{"compound": "NiPdScCd", "space_group": "F-43m, no. 216", "method": "r2SCAN meta-GGA", "remark": "without LO-TO splitting", "highest zone-center phonon frequency [cm-1]": 219}
{"compound": "Fe4Ni3Co", "space_group": "R3m, no. 160", "method": "MACE-MPA-0 (machine-learned potential)", "remark": "without LO-TO splitting", "highest zone-center phonon frequency [cm-1]": 253}
{"compound": "MoSiC2", "space_group": "P-4m2, no. 115", "system": "under 2.5 GPa pressure", "method": "DFT (PBEsol)", "remark": "without LO-TO splitting", "highest zone-center phonon frequency [cm-1]": 729}
{"compound": "Co2TaAl", "space_group": "P4/mmm", "method": "DFT (PBEsol)", "remark": "without LO-TO splitting", "highest zone-center phonon frequency [cm-1]": 350}